When TaCrP8 in C2, No. 5 ((001) in-plane biaxial strain of -1%) is calculated with GGA-PBEsol, the maximum first-shell P–neighbour separation r_max is 2.472 angstrom and the strain along the (001) plane normal is 0.370 %.
When manganese(III) phosphate (MnPO4) in Cmcm, No. 63 ((001) in-plane biaxial strain of +1%) is calculated with GGA-PBE, the maximum first-shell P–neighbour separation r_max is 1.572 angstrom and the strain along the (001) plane normal is -0.742 %.
We ran r2SCAN meta-GGA on Au2SiP2 in Cmcm (at 3 GPa) and found that its maximum first-shell P–neighbour separation r_max is 2.305 angstrom and its relative volume change is -3.036 %.
We ran PBE+D3(BJ) on Cu2SnP2Cl2 in Fmm2, No. 42 (-1.2% [001] uniaxial strain) and found that its maximum first-shell P–neighbour separation r_max is 2.246 angstrom and its avg. transverse strain εT is 0.264 %.
When AgInPBr in I2_12_12_1, No. 24 (under 2 GPa pressure) is calculated with GGA-PBEsol, the maximum first-shell P–neighbour separation r_max is 2.445 angstrom and the relative volume change is -4.920 %.
When ordered GaP0.5As0.5 in Cm, No. 8 ((100) in-plane biaxial strain of -3%) is calculated with r2SCAN meta-GGA, the maximum first-shell P–neighbour separation r_max is 2.356 angstrom and the strain along the (100) plane normal is 1.788 %.
We ran GGA-PBE on molybdenum diphosphide (MoP2) in C2/m, No. 12 ((001) in-plane biaxial strain of -1.5%) and found that its maximum first-shell P–neighbour separation r_max is 2.757 angstrom and its strain along the (001) plane normal is 0.923 %.
We ran GGA-PBE on MnP-type iron monophosphide in Pnma, No. 62 ((001) in-plane biaxial strain of -0.5%) and found that its maximum first-shell P–neighbour separation r_max is 2.596 angstrom and its strain along the (001) plane normal is 0.324 %.
When ordered NbAs0.5P0.5 in Pc, No. 7 (+1.5% [001] uniaxial strain) is calculated with GGA-PBEsol, the maximum first-shell P–neighbour separation r_max is 2.582 angstrom and the avg. transverse strain εT is -0.376 %.
When Ga3AlP3As in Amm2, No. 38 (-2.4% [100] uniaxial strain) is calculated with GGA-PBE, the maximum first-shell P–neighbour separation r_max is 2.410 angstrom and the avg. transverse strain εT is 0.529 %.
We ran r2SCAN meta-GGA on K2PO3F in Pnma and found that its maximum first-shell P–neighbour separation r_max is 1.649 angstrom.
We ran GGA-PBE on Ga3P2As in Imm2, No. 44 (+1.2% [001] uniaxial strain) and found that its maximum first-shell P–neighbour separation r_max is 2.401 angstrom and its avg. transverse strain εT is -0.341 %.
We ran GGA-PBE on V5P4Br4 in Cm, No. 8 ((001) in-plane biaxial strain of +2%) and found that its maximum first-shell P–neighbour separation r_max is 2.617 angstrom and its strain along the (001) plane normal is -0.792 %.
When Al3P2As in Imm2, No. 44 (-0.75% [001] uniaxial strain) is calculated with GGA-PBEsol, the maximum first-shell P–neighbour separation r_max is 2.377 angstrom and the avg. transverse strain εT is 0.257 %.
When Ga5AlP6 in Pm, No. 6 ((001) in-plane biaxial strain of -1.5%) is calculated with GGA-PBEsol, the maximum first-shell P–neighbour separation r_max is 2.361 angstrom and the strain along the (001) plane normal is 0.734 %.
When ordered Ta0.5Nb0.5P in Imm2, No. 44 ((001) in-plane biaxial strain of +1%) is calculated with GGA-PBEsol, the maximum first-shell P–neighbour separation r_max is 2.537 angstrom and the strain along the (001) plane normal is -0.942 %.